Calculated properties

| Compound | Symmetry | Case | Method | Remark | Result |
|---|---|---|---|---|---|
| ScAlB2N4 | Pm | - | DFT-PBE | doubtful: it includes the strain energy of another functional's geometry | energy of formation -0.98 eV per atom |
| 14H-CdI₂ | P3m1 | isolated sheet, 1L nanosheet | PBE+D3(BJ) | - | mean distance to the nearest neighbour 3.006 Å; height between the outermost atoms 3.484 Å; lattice constant a 4.242 Å |
| trigonal ordered W₀.₅Mo₀.₅N | P3m1 | C substitutional on N (site 4 of 4), 1/16 substitution | DFT-PBE | - | substitution energy 0.62 eV |
| (112̄0) hexagonal CoCu surface | P6̄m2 | t_film = 4.9 Å | PET-OMat-S (machine-learned potential) | - | surface energy 1.95 J/m² |
| (100) monoclinic CuInF₄ surface | C2/m | t_film = 3.4 Å | PBE+U+D3(BJ) | doubtful | work function 5.80 eV |
| rhombohedral MoSeTe | R3m | - | DFT (r2SCAN) | doubtful: it includes the strain energy of another functional's geometry | energy of formation -0.49 eV per atom |
| rhombohedral Ru₅Ir | R32 | neutral Ir vacancy defect, calculated in a cell of 24 atoms | DFT (r2SCAN) | - | density of states within about 0.4 eV of the Fermi level 0.895 states/eV per atom |
| NbVO5 | Cc | - | DFT-PBEsol | - | lattice constant a 12.33 Å; lattice constant b 4.775 Å; lattice constant c 5.491 Å; β of the conventional cell 104.5 ° |